{"compound": "hexagonal BaPd₃Ga₂", "space_group": "No. 191", "system": "Zn(Pd) defect, site fraction 1/18", "method": "DFT-HSE06", "energy of substitution [eV]": 1.76}
{"compound": "orthorhombic ScIn₃GaN₅", "space_group": "No. 44", "method": "r2SCAN+D3(BJ)-ATM", "volume per atom [Å3/atom]": 14.4}
{"compound": "tetragonal Rh₂In₂Sn (100) surface", "space_group": "No. 127", "system": "film thickness 3.5 Å", "method": "HISS+SOC", "remark": "doubtful: it includes the strain energy of another functional's geometry", "γ_surf [J m⁻²]": 1.40}
{"compound": "Ru2Co5Cu5", "space_group": "P3m1", "system": "Au substituting for Co (site 5 of 5), 6.67% Au", "method": "DFT-r2SCAN", "density of states within about 0.4 eV of the Fermi energy [states/eV per atom]": 0.677, "near-EF spin polarization [%]": -17.87, "total spin moment ms of the cell [Bohr magnetons]": 26.45, "max. atomic spin moment ms [Bohr magnetons]": 1.953}
{"compound": "orthorhombic USi (010) surface", "space_group": "No. 62", "system": "film thickness 7.0 Å", "method": "DFT (LDA)", "remark": "doubtful: it includes the strain energy of another functional's geometry", "γ_surf [J m⁻²]": 1.48}
{"compound": "TiNb2N3", "space_group": "P-6m2", "system": "(11-20) surface, 5.8 Å film", "method": "DFT-r2SCAN", "⟨dNN⟩ [Å]": 2.060, "vertical distance between the film's topmost and bottommost nuclei [Å]": 4.230, "shortest nearest-neighbor distance [Å]": 1.951}
{"compound": "SrMnTeO6", "space_group": "P312", "system": "(11-20) surface, 7.6 Å film", "method": "DFT-PBEsol", "ionisation energy [eV]": 5.61}
{"compound": "tetragonal ordered Si₀.₅Ge₀.₅ (001) surface", "space_group": "No. 91", "system": "d_slab = 6.9 Å, hydrogen termination", "method": "HISS", "ionisation energy [eV]": 6.02}
{"compound": "Hf4ZnGa", "space_group": "P4/mcc", "system": "(101) surface, 8.1 Å film", "method": "DFT-HSE06", "workfunction [eV]": 3.70}
{"compound": "monoclinic MgGe₂O₅", "space_group": "No. 15", "method": "rigid-ion Morse (force field)", "volume per atom [Å3/atom]": 11.4}
{"compound": "orthorhombic Au₂Ag₇InSn₂", "space_group": "No. 38", "system": "V(Sn)⁰ defect (next to 6 Ag, 2 In and 4 Sn), 36-atom supercell, elemental reference states", "method": "vdW-DF", "remark": "doubtful: it includes the strain energy of another functional's geometry", "defect formation energy [eV]": -1.74}
{"compound": "monoclinic VFe₂Pd₄Pt₂", "space_group": "No. 12", "method": "MACE-MPA-0 (machine-learned potential)", "volume per atom [Å3/atom]": 14.5}